{"compound": "hexagonal molybdenum mononitride (MoN)", "space_group": "P6_3/mmc", "system": "neutral H interstitial, 32 atoms/cell", "method": "vdW-DF-cx", "DOS near E_F (about ±0.4 eV) [states/eV per atom]": 0.420}
{"compound": "Ga3Te2Se", "space_group": "C2/m", "system": "Fe substituting for Ga (next to 1 Ga, 2 Se and 1 Te), 1 in 18", "method": "rSCAN", "remark": "doubtful: the moment doesn't fit the electron count, so bands are partly filled on this k-mesh", "total spin moment per cell [μB]": 3.247, "maximum atom-resolved spin moment [μB]": 3.049}
{"compound": "hcp rhodium(10-11)", "space_group": "P6_3/mmc", "system": "4.2 Å thick", "method": "GGA-PBE", "DOS near E_F (about ±0.2 eV) [states/eV per atom]": 2.185}
{"compound": "orthorhombic Pd2Ir(010)", "space_group": "Cmmm", "system": "5.8 Å thick", "method": "GGA-PBEsol", "γ_surf [J m-2]": 2.7}
{"compound": "trigonal Al4TeSeS2", "space_group": "P3m1", "system": "Hg on the Al site (site 1 of 4), on 1 of 16 sublattice sites", "method": "PBE+D3(BJ)", "a-axis lattice constant [Å]": 3.737, "unit cell dimension c [Å]": 15.98, "average distance from the dopant site to its 4 nearest neighbors [Å]": 2.647, "volumetric strain based on volume per atom [%]": -0.659}
{"compound": "rhombohedral BiNaH6", "space_group": "R-3", "system": "Sn on the Bi site, on 1 of 4 sublattice sites", "method": "GGA-PBE", "remark": "doubtful", "unit cell dimension c [Å]": 14.88}
{"compound": "monoclinic AlScYN3", "space_group": "Pm", "system": "neutral vacant Al site (6-fold site), 24-atom host supercell, chemical potentials taken from the elemental phases", "method": "MACE-MPA-0 (machine-learned potential)", "E_form [eV]": 6.8}
{"compound": "WGeSi", "space_group": "I4mm", "method": "GGA-PBE", "formation energy [eV/atom]": -0.1}
{"compound": "Mg2Ag5", "space_group": "C2/m", "method": "MACE-MPA-0 (machine-learned potential)", "V/N [Å3/atom]": 18}
{"compound": "Hf4ZrC2N3", "space_group": "Imm2", "method": "PET-OMat-S (machine-learned potential)", "V/N [Å3/atom]": 12}
{"compound": "triclinic SnWTe2Se2", "space_group": "P-1", "method": "LDA", "remark": "doubtful: it includes the strain energy of another functional's geometry", "formation energy [eV/atom]": -0.1}
{"compound": "FeB-type titanium monosilicide(100)", "system": "6.5 Å thick", "method": "PW91", "remark": "doubtful", "workfunction [eV]": 2.7}
{"compound": "zincblende aluminum phosphide(110)", "space_group": "F-43m", "system": "5.8 Å thick", "method": "GGA-PBE", "remark": "doubtful: it includes the strain energy of another functional's geometry", "γ_surf [J m-2]": 1.0}
{"compound": "D022 titanium trialuminide", "space_group": "I4/mmm", "method": "EAM (force field)", "remark": "doubtful: it relaxed to a cell whose proportions differ from the given one's by over 8%", "V/N [Å3/atom]": 17}
{"compound": "hexagonal tungsten carbide (WC)", "space_group": "P6_3/mmc", "system": "(10-10) surface plane, 5.1 Å thick", "method": "GGA-PBE", "γ_surf [J m-2]": 2.6, "experiment": "WC (P-6m2): mean surface energy 2.8 J/m²"}
{"compound": "tetragonal Fe2LaCeSi2", "space_group": "P4mm", "system": "Ba on the La site, on 1 of 4 sublattice sites", "method": "LAK", "DOS near E_F (about ±0.4 eV) [states/eV per atom]": 1.047}
{"compound": "Mg2PCl", "space_group": "P-6m2", "system": "(11-20) surface, 6.7 Å film", "method": "GGA-PBEsol", "E_vac − E_CBM [eV]": 3.3}
{"compound": "ZrSSe", "system": "free-standing 2D crystal", "method": "GGA-PBEsol", "E_vac − E_CBM [eV]": 5.3}
{"compound": "Sc2InCu3O6", "space_group": "C2/m", "method": "r²SCAN", "V/N [Å3/atom]": 13}
{"compound": "Sb4Se3Te3", "space_group": "C2/m", "method": "PET-OMAD-S (machine-learned potential)", "B_0 [GPa]": 32}
{"compound": "SrInAl2Sb", "space_group": "P3m1", "system": "(11-20) surface, 6.8 Å film", "method": "GGA-PBEsol", "γ_surf [J m-2]": 0.6}
{"compound": "SnSSe", "system": "Cl on the S site in a sheet, x_Cl = 25%", "method": "PBE+D3", "remark": "doubtful: the k-mesh, or the interpolation on it, may be too coarse", "workfunction [eV]": 5.2}
{"compound": "cubic ordered HgTe0.75Se0.25", "space_group": "P-43m", "method": "GGA-PBEsol", "G_H [GPa]": 13.61, "Hill Young's modulus E_H [GPa]": 37.01, "elastic stiffness coefficient c11 [GPa]": 54.44, "elastic stiffness coefficient c12 [GPa]": 38.82, "elastic stiffness coefficient c44 [GPa]": 19.73}
{"compound": "WC-type niobium nitride", "space_group": "P-6m2", "method": "LDA", "DOS near E_F (about ±0.4 eV) [states/eV per atom]": 0.137}